Q: What does GGA-PBEsol give for tetragonal BO$_{4}$V [I$\bar{4}$] (+1.6% strain along the [110] axis, no transverse cell relaxation)?
A: The static relative permittivity is 7.3.